{"formula": "HF-induced splitting of Si(OSiH3)2F-OSiH3 (SiO2 model cluster) at its Si–O bond with H3O⁺ as co-reactant under aqueous conditions", "case": "3 more waters included explicitly, 1 mol dm⁻³ etchant with its components already associated, proceeds associatively", "xc": "PBE0-D3(BJ)/SMD//B3LYP-D4", "remark": "this method missed its lab check", "G_rel of the 3rd intermediate (adduct, T = 25 °C, zero at isolated reactants) [kJ mol⁻¹]": 57.5}
{"formula": "Si-N bond breaking by aqueous NH4⁺/HF2⁻ etchant in the Si nitride model cluster Si(NH2)(OH)2-N(SiH3)2", "case": "3 more waters included explicitly, 1 mol dm⁻³ etchant with its components already associated, proceeds associatively", "xc": "PBE0-D3(BJ)/SMD//B3LYP-D4", "remark": "this method missed its lab check", "G_rel of the 3rd intermediate (adduct, T = 25 °C, zero at isolated reactants) [kJ mol⁻¹]": -1.3, "G(TS4) − G(separated reactants) for Si-N cleavage at 25 °C [kJ mol⁻¹]": 8.0, "free energy of the product complex with respect to the isolated reactants at 25 °C [kJ mol⁻¹]": -44.1}